Relaxed structures from a DFT study of interstitial Cu at the Cd core of the 30° Shockley partial in CdTe (F-43m)

They can include metastable forms and reference structures, such as a clean host or a free molecule. Learned potentials proposed many of the starting structures, and made any amorphous part.

The defect in the dipole's cell (Cd288CuTe288, charge +3), relaxed in r2SCAN:
577
Lattice="24.8616 -22.7179 1.0841 23.4425 22.7179 -1.3517 0 0 18.5481" pbc="T T T"
Cd 33.166 11.835 -0.656
Cd 17.076 11.758 -0.557
Te 27.87 7.08 -0.457
Cd 22.476 8.002 -0.455
Cd 30.528 8.043 -0.527
Te 22.468 10.852 -0.489
Te 30.504 10.87 -0.544
Cd 25.152 11.784 -0.485
Te 17.075 14.633 -0.549
Te 25.182 14.63 -0.455
Cd 19.779 15.403 -0.462
Cd 27.861 15.596 -0.492
Cd 27.937 4.249 -0.366
Te 19.916 18.424 -0.39
Te 27.912 18.436 -0.398
Cd 22.646 19.399 -0.357
Cd 25.485 0.468 -0.165
Cd 33.447 0.514 -0.154
Cd 31.077 -3.343 0.092
Te 36.6 -4.201 0.194
Te 17.757 -8.039 0.342
Cd 36.578 -7.085 0.314
Cd 14.975 -3.341 0.323
Cd 12.398 -7.157 0.616
Cd 39.298 -3.386 0.61
Te 12.36 -4.346 0.733
Te 9.717 -8.064 0.754
Cd 7.147 -3.315 0.886
Cu 44.022 -1.816 0.927
Te 39.556 -0.512 0.927
Te 47.681 -0.471 0.888
Cd 45.12 0.677 0.962
Te 7.295 -0.473 1.063
Cd 4.652 0.518 1.105
Te 4.894 3.342 1.332
Cd 39.944 4.379 1.335
Cd 7.6 4.28 1.363
Te 7.655 7.121 1.444
Te 39.924 7.176 1.413
Cd 10.362 8.011 1.547
Cd 37.186 0.768 1.566
Te 13.124 3.206 1.636
Te 37.245 3.516 1.64
Cd 34.524 8.113 1.634
Cd 13.054 11.8 1.634
Te 15.76 7.075 1.722
Te 34.523 10.924 1.654
Cd 15.772 4.226 1.784
Te 31.886 7.106 1.789
Cd 18.447 8.001 1.811
Te 18.443 10.858 1.768
Te 26.494 10.855 1.834
Cd 21.129 11.786 1.829
Cd 29.165 11.813 1.781
Te 29.174 14.647 1.823
Te 21.233 3.299 1.916
Cd 31.915 4.286 1.867
Te 23.84 7.075 1.868
Cd 26.513 8.017 1.86
Te 21.167 14.651 1.863
Cd 23.867 15.586 1.861
Cd 26.622 19.409 1.933
Te 29.287 3.289 1.96
Cd 23.909 4.235 1.955
Te 23.931 18.433 1.956
Te 18.749 -0.486 2.099
Cd 13.639 0.388 2.126
Cd 21.421 0.467 2.105
Te 26.831 -0.49 2.167
Te 34.83 -0.503 2.182
Cd 29.485 0.464 2.158
Te 24.358 -4.252 2.359
Te 32.474 -4.258 2.427
Cd 18.987 -3.309 2.403
Cd 27.03 -3.322 2.353
Te 21.734 -19.289 2.521
Cd 24.465 -18.397 2.451
Te 24.482 -15.575 2.532
Cd 27.173 -14.636 2.507
Te 27.174 -11.8 2.519
Cd 29.859 -10.871 2.537
Te 21.771 -8.025 2.529
Te 29.837 -8.025 2.482
Cd 24.444 -7.087 2.469
Cd 32.522 -7.117 2.541
Cd 35.161 -3.365 2.478
Cd 19.164 -14.611 2.627
Te 35.233 -11.848 2.613
Cd 21.816 -10.853 2.564
Te 16.351 -4.294 2.603
Te 19.138 -11.794 2.669
Te 37.92 -8.046 2.65
Cd 16.411 -7.117 2.668
Cd 13.766 -10.889 2.853
Te 13.753 -8.074 2.914
Cd 40.61 -7.172 2.876
Te 40.655 -4.3 2.937
Cd 8.403 -7.109 3.085
Cd 43.351 -3.465 3.103
Cd 11.094 -3.295 3.072
Te 8.431 -4.28 3.194
Te 43.594 -0.525 3.186
Cd 40.947 0.522 3.222
Te 11.165 -0.478 3.269
Te 3.378 -0.47 3.45
Cd 8.567 0.575 3.38
Cd 0.733 0.505 3.492
Te 41.184 3.311 3.635
Te 8.954 3.37 3.688
Cd 38.581 8.106 3.748
Cd 11.708 4.242 3.863
Te 11.697 7.087 3.89
Te 35.894 7.206 3.943
Cd 35.841 4.413 3.976
Cd 14.394 7.993 4.035
Te 14.4 10.857 3.967
Cd 33.169 11.845 3.983
Te 17.21 3.313 4.117
Te 19.811 7.092 4.143
Cd 30.526 8.045 4.11
Te 22.475 10.863 4.149
Te 30.508 10.873 4.093
Cd 17.088 11.769 4.087
Te 17.118 14.633 4.096
Cd 27.856 15.605 4.147
Te 33.271 3.319 4.192
Cd 19.886 4.254 4.228
Te 27.868 7.078 4.179
Cd 22.494 8.018 4.184
Cd 25.157 11.802 4.152
Te 25.176 14.647 4.184
Cd 19.806 15.551 4.187
Te 27.917 18.446 4.246
Te 25.271 3.295 4.286
Cd 27.93 4.246 4.27
Te 19.903 18.412 4.275
Cd 22.61 19.37 4.28
Te 22.784 -0.476 4.446
Te 14.935 -0.505 4.543
Te 30.843 -0.505 4.492
Cd 17.55 0.513 4.469
Cd 25.452 0.464 4.461
Cd 33.455 0.515 4.497
Cd 28.441 -18.428 4.749
Te 20.333 -4.251 4.728
Te 28.4 -4.257 4.683
Cd 22.997 -3.305 4.667
Cd 31.078 -3.342 4.731
Te 25.743 -19.386 4.768
Te 28.499 -15.592 4.823
Cd 25.827 -10.865 4.837
Te 25.794 -8.027 4.791
Cd 20.419 -7.083 4.846
Cd 28.472 -7.099 4.794
Te 36.604 -4.2 4.834
Cd 20.407 -18.403 4.883
Te 20.467 -15.587 4.943
Cd 31.194 -14.658 4.857
Cd 23.152 -14.635 4.86
Te 23.147 -11.806 4.881
Te 31.208 -11.811 4.858
Cd 33.903 -10.902 4.936
Te 33.9 -8.036 4.868
Cd 15.026 -3.306 4.92
Cd 17.794 -10.86 4.998
Te 17.756 -8.038 4.987
Cd 36.577 -7.084 4.956
Te 15.12 -11.801 5.161
Cd 12.413 -7.14 5.243
Te 12.41 -4.322 5.335
Cd 39.301 -3.373 5.271
Te 9.731 -8.052 5.391
Cd 7.151 -3.295 5.524
Te 47.653 -0.505 5.502
Te 39.607 -0.501 5.559
Cd 45.029 0.465 5.609
Te 7.38 -0.459 5.748
Cd 12.478 0.39 5.681
Cd 4.714 0.5 5.795
Te 4.908 3.334 5.981
Cd 7.614 4.273 6.019
Cd 39.942 4.372 5.975
Te 7.664 7.116 6.1
Te 39.927 7.171 6.05
Cd 37.226 0.753 6.197
Te 13.019 3.199 6.17
Cd 10.377 7.99 6.235
Te 37.245 3.507 6.277
Cd 34.524 8.114 6.271
Te 34.525 10.926 6.291
Cd 13.054 11.814 6.273
Cd 15.729 4.122 6.389
Te 15.728 7.002 6.358
Te 31.885 7.107 6.425
Te 18.429 10.825 6.409
Cd 29.168 11.819 6.416
Cd 31.913 4.286 6.504
Te 23.847 7.08 6.507
Cd 18.406 7.965 6.452
Cd 26.52 8.024 6.497
Te 26.497 10.862 6.468
Cd 21.112 11.766 6.469
Te 21.153 14.621 6.493
Te 29.179 14.654 6.457
Cd 23.838 15.572 6.508
Te 21.246 3.302 6.562
Te 29.285 3.29 6.596
Cd 23.919 4.243 6.598
Te 23.907 18.419 6.597
Cd 26.592 19.395 6.569
Te 18.824 -0.493 6.803
Te 26.819 -0.487 6.793
Te 34.855 -0.498 6.82
Cd 21.481 0.475 6.782
Cd 29.475 0.464 6.792
Te 24.356 -4.251 6.989
Cd 27.028 -3.319 6.99
Cd 24.412 -18.431 7.089
Cd 27.157 -14.646 7.139
Te 29.836 -8.028 7.118
Cd 24.442 -7.087 7.106
Te 32.476 -4.256 7.064
Cd 35.163 -3.364 7.117
Cd 18.984 -3.329 7.05
Te 21.726 -19.426 7.153
Te 24.471 -15.602 7.168
Te 27.169 -11.808 7.155
Cd 21.817 -10.85 7.204
Cd 29.853 -10.874 7.169
Te 21.768 -8.022 7.165
Cd 32.52 -7.115 7.173
Cd 19.166 -14.609 7.276
Te 35.24 -11.86 7.266
Te 19.14 -11.794 7.309
Te 37.934 -8.034 7.287
Cd 16.408 -7.094 7.307
Te 16.335 -4.274 7.251
Cd 13.765 -10.875 7.49
Cd 40.629 -7.149 7.495
Te 13.749 -8.059 7.553
Te 40.695 -4.28 7.569
Cd 8.408 -7.1 7.72
Cd 43.401 -3.363 7.672
Cd 11.131 -3.342 7.673
Te 8.448 -4.269 7.826
Te 43.61 -0.513 7.867
Cd 40.987 0.523 7.891
Te 11.405 -0.56 8.056
Te 3.309 -0.479 8.062
Cd 0.658 0.491 8.118
Cd 8.72 0.5 8.102
Te 8.974 3.316 8.34
Te 41.19 3.32 8.272
Cd 38.58 8.103 8.381
Cd 11.74 4.091 8.534
Te 11.714 6.981 8.547
Cd 35.842 4.409 8.61
Te 35.894 7.203 8.578
Te 14.397 10.845 8.597
Cd 33.164 11.834 8.619
Cd 14.382 7.979 8.659
Cd 30.527 8.043 8.748
Te 30.503 10.87 8.731
Cd 17.082 11.773 8.718
Te 17.121 14.635 8.724
Te 17.148 3.278 8.756
Te 33.269 3.318 8.828
Te 19.795 7.057 8.774
Te 27.869 7.081 8.818
Cd 22.477 7.997 8.819
Te 22.47 10.844 8.785
Cd 25.149 11.791 8.788
Te 25.172 14.635 8.819
Cd 19.812 15.561 8.807
Cd 27.849 15.597 8.782
Te 25.279 3.296 8.926
Cd 19.842 4.21 8.857
Cd 27.936 4.25 8.909
Te 19.891 18.416 8.891
Te 27.905 18.437 8.875
Cd 22.587 19.38 8.919
Te 14.674 -0.595 9.022
Cd 17.36 0.459 9.035
Te 22.824 -0.482 9.106
Te 30.842 -0.506 9.123
Cd 25.485 0.468 9.111
Cd 33.456 0.514 9.125
Te 28.398 -4.259 9.319
Cd 23.007 -3.314 9.305
Te 25.724 -19.398 9.399
Cd 28.418 -18.43 9.376
Te 25.793 -8.029 9.427
Cd 28.471 -7.102 9.431
Te 20.344 -4.256 9.371
Cd 31.077 -3.343 9.368
Cd 20.433 -18.437 9.49
Te 28.486 -15.594 9.455
Cd 23.152 -14.643 9.495
Cd 31.174 -14.646 9.488
Te 23.148 -11.812 9.517
Te 31.204 -11.801 9.493
Cd 25.827 -10.868 9.475
Te 33.902 -8.021 9.502
Cd 20.422 -7.087 9.487
Te 36.613 -4.195 9.469
Te 20.474 -15.612 9.575
Cd 17.793 -10.862 9.636
Cd 33.896 -10.881 9.563
Te 17.757 -8.041 9.618
Cd 36.584 -7.078 9.589
Cd 14.975 -3.341 9.596
Te 15.118 -11.803 9.794
Cd 12.397 -7.158 9.891
Cd 39.318 -3.375 9.888
Te 9.716 -8.064 10.029
Te 12.361 -4.348 10.007
Cd 7.14 -3.315 10.16
Te 39.602 -0.5 10.204
Te 47.624 -0.495 10.161
Cd 44.969 0.467 10.214
Te 7.282 -0.473 10.337
Cd 4.634 0.51 10.379
Te 4.888 3.337 10.607
Cd 7.593 4.279 10.638
Cd 39.945 4.375 10.606
Te 7.654 7.121 10.718
Te 39.926 7.174 10.687
Cd 37.222 0.754 10.834
Cd 10.361 8.013 10.82
Te 13.124 3.205 10.909
Te 37.247 3.508 10.913
Cd 34.525 8.111 10.908
Te 34.523 10.922 10.928
Cd 13.058 11.809 10.904
Te 15.759 7.073 10.995
Te 18.441 10.851 11.041
Cd 15.771 4.224 11.057
Cd 31.916 4.285 11.141
Te 23.839 7.075 11.145
Te 31.886 7.106 11.063
Cd 18.446 7.997 11.085
Cd 26.512 8.019 11.134
Te 26.492 10.857 11.107
Cd 21.125 11.782 11.099
Cd 29.163 11.813 11.055
Te 21.161 14.634 11.122
Te 29.171 14.648 11.095
Cd 23.847 15.581 11.14
Te 21.233 3.299 11.191
Te 29.287 3.289 11.234
Cd 23.909 4.235 11.23
Te 23.922 18.427 11.223
Cd 26.607 19.409 11.203
Te 18.749 -0.486 11.374
Te 26.832 -0.49 11.441
Cd 13.638 0.387 11.399
Cd 21.42 0.467 11.379
Cd 29.487 0.464 11.431
Te 34.851 -0.498 11.454
Te 24.357 -4.253 11.634
Cd 27.029 -3.323 11.627
Cd 24.411 -18.438 11.726
Cd 24.443 -7.088 11.744
Te 32.477 -4.258 11.7
Cd 35.164 -3.362 11.746
Cd 18.987 -3.309 11.677
Te 21.727 -19.424 11.797
Te 24.473 -15.607 11.806
Cd 27.158 -14.651 11.78
Te 27.17 -11.812 11.793
Cd 21.814 -10.856 11.838
Cd 29.854 -10.876 11.811
Te 21.77 -8.027 11.804
Te 29.837 -8.029 11.756
Cd 32.521 -7.118 11.813
Cd 19.172 -14.624 11.903
Te 19.14 -11.805 11.944
Te 35.237 -11.845 11.886
Te 37.935 -8.036 11.921
Cd 16.41 -7.116 11.942
Te 16.35 -4.294 11.877
Cd 13.765 -10.891 12.127
Cd 40.63 -7.149 12.118
Te 13.752 -8.075 12.188
Te 40.697 -4.28 12.203
Cd 43.406 -3.366 12.285
Cd 11.093 -3.295 12.344
Cd 8.4 -7.109 12.358
Te 8.43 -4.28 12.465
Te 11.163 -0.478 12.541
Te 43.604 -0.517 12.531
Cd 40.984 0.523 12.531
Cd 8.564 0.574 12.649
Te 3.351 -0.469 12.722
Cd 0.69 0.484 12.744
Te 41.186 3.32 12.909
Te 8.954 3.369 12.959
Cd 38.582 8.102 13.02
Cd 11.707 4.242 13.136
Cd 35.844 4.408 13.244
Te 11.697 7.087 13.162
Te 35.896 7.202 13.216
Te 14.401 10.859 13.237
Cd 14.394 7.994 13.307
Cd 33.169 11.844 13.256
Te 17.21 3.313 13.391
Te 19.812 7.092 13.418
Cd 30.526 8.045 13.383
Te 22.475 10.864 13.424
Te 30.508 10.873 13.367
Cd 17.089 11.772 13.355
Cd 25.157 11.803 13.427
Te 17.121 14.636 13.354
Cd 19.808 15.557 13.43
Cd 27.856 15.606 13.42
Te 33.272 3.318 13.466
Cd 27.93 4.246 13.544
Cd 19.886 4.255 13.502
Te 27.868 7.078 13.452
Cd 22.494 8.019 13.461
Te 25.175 14.647 13.458
Te 19.908 18.415 13.509
Te 27.918 18.447 13.512
Cd 22.612 19.367 13.548
Te 25.271 3.295 13.561
Te 22.783 -0.476 13.72
Cd 17.549 0.513 13.743
Cd 25.452 0.464 13.735
Te 14.934 -0.505 13.815
Te 30.848 -0.505 13.763
Cd 33.462 0.515 13.763
Cd 22.996 -3.305 13.941
Te 25.73 -19.403 14.038
Cd 28.424 -18.436 14.019
Te 20.332 -4.251 14.003
Te 28.401 -4.258 13.956
Cd 31.079 -3.342 14.002
Cd 20.43 -18.44 14.121
Te 28.494 -15.598 14.095
Cd 31.188 -14.662 14.13
Cd 23.148 -14.643 14.126
Te 31.207 -11.813 14.131
Cd 25.826 -10.868 14.109
Te 25.794 -8.031 14.064
Te 33.901 -8.036 14.139
Cd 20.419 -7.083 14.119
Cd 28.471 -7.101 14.067
Te 36.609 -4.197 14.103
Te 20.472 -15.615 14.213
Te 23.146 -11.813 14.153
Cd 33.902 -10.902 14.207
Cd 36.579 -7.082 14.218
Cd 15.025 -3.306 14.193
Cd 17.793 -10.861 14.266
Te 17.755 -8.039 14.26
Te 15.119 -11.804 14.435
Cd 12.412 -7.14 14.516
Cd 39.312 -3.371 14.509
Te 12.41 -4.322 14.608
Te 9.73 -8.052 14.664
Cd 7.152 -3.294 14.795
Te 47.653 -0.507 14.797
Cd 45.024 0.459 14.81
Te 39.612 -0.502 14.854
Te 7.379 -0.458 15.018
Cd 12.477 0.391 14.952
Cd 4.712 0.5 15.051
Te 4.907 3.334 15.247
Cd 39.94 4.371 15.24
Cd 7.614 4.273 15.289
Te 39.927 7.17 15.325
Te 13.02 3.2 15.442
Te 7.663 7.115 15.372
Cd 37.228 0.751 15.484
Cd 10.376 7.989 15.508
Cd 34.525 8.114 15.542
Cd 13.051 11.809 15.542
Te 37.245 3.505 15.552
Te 15.73 7.005 15.63
Te 34.525 10.925 15.564
Cd 15.73 4.125 15.662
Te 31.886 7.107 15.698
Cd 18.408 7.97 15.725
Te 18.431 10.834 15.681
Te 26.499 10.861 15.742
Cd 21.116 11.773 15.738
Cd 29.17 11.819 15.69
Te 29.181 14.654 15.729
Te 21.247 3.303 15.836
Cd 31.914 4.286 15.776
Te 23.848 7.082 15.783
Cd 26.521 8.023 15.771
Te 21.157 14.64 15.754
Cd 23.856 15.576 15.787
Cd 26.61 19.396 15.84
Te 29.285 3.29 15.869
Cd 23.919 4.244 15.873
Te 23.921 18.424 15.867
Te 18.824 -0.492 16.077
Te 26.82 -0.488 16.065
Te 34.853 -0.498 16.094
Cd 21.481 0.476 16.056
Cd 29.475 0.463 16.06
Te 24.356 -4.251 16.262
Te 32.476 -4.257 16.336
Cd 18.983 -3.328 16.324
Cd 27.028 -3.319 16.262
Te 21.72 -19.439 16.438
Cd 24.405 -18.436 16.354
Te 24.468 -15.606 16.438
Cd 27.154 -14.649 16.41
Te 27.168 -11.81 16.428
Cd 29.852 -10.875 16.441
Te 21.768 -8.022 16.437
Te 29.836 -8.029 16.391
Cd 24.443 -7.087 16.378
Cd 32.52 -7.116 16.443
Cd 35.162 -3.362 16.381
Cd 19.166 -14.609 16.529
Te 35.238 -11.862 16.538
Cd 21.816 -10.85 16.473
Te 16.335 -4.274 16.525
Te 19.14 -11.794 16.577
Te 37.924 -8.037 16.557
Cd 16.408 -7.093 16.58
Cd 40.618 -7.158 16.736
Cd 13.765 -10.875 16.762
Te 13.749 -8.059 16.826
Te 40.674 -4.288 16.84
Cd 43.377 -3.428 16.868
Cd 11.132 -3.34 16.946
Cd 8.411 -7.099 16.993
Te 8.449 -4.268 17.098
Te 43.605 -0.53 17.209
Cd 40.961 0.519 17.198
Te 11.407 -0.559 17.328
Te 3.332 -0.479 17.335
Cd 0.697 0.512 17.369
Cd 8.722 0.501 17.37
Te 41.185 3.316 17.548
Te 8.975 3.317 17.611
Cd 38.579 8.105 17.653
Cd 11.741 4.09 17.807
Te 11.714 6.98 17.82
Cd 35.84 4.412 17.88
Te 35.893 7.206 17.852
Cd 14.382 7.975 17.932
Te 14.391 10.842 17.871
Te 17.148 3.28 18.03
Te 19.795 7.061 18.047
Te 33.269 3.319 18.102
Cd 19.842 4.213 18.13
Te 25.28 3.296 18.2
Te 14.674 -0.595 18.298
Cd 17.361 0.461 18.309
Te 22.824 -0.482 18.38
Te 30.836 -0.507 18.396
Cd 28.434 -18.423 18.644
Te 20.344 -4.256 18.645
Te 28.398 -4.258 18.592
Cd 23.008 -3.314 18.578
Te 25.735 -19.383 18.667
Cd 20.405 -18.403 18.723
Te 28.489 -15.588 18.728
Cd 25.828 -10.865 18.747
Te 25.794 -8.027 18.701
Cd 28.473 -7.101 18.703
Te 20.468 -15.587 18.843
Cd 23.154 -14.637 18.76
Cd 31.178 -14.644 18.76
Te 23.148 -11.806 18.789
Te 31.204 -11.8 18.766
Cd 33.896 -10.883 18.837
Te 33.897 -8.023 18.775
Cd 20.422 -7.087 18.76
Cd 17.793 -10.861 18.904
Te 15.118 -11.801 19.067
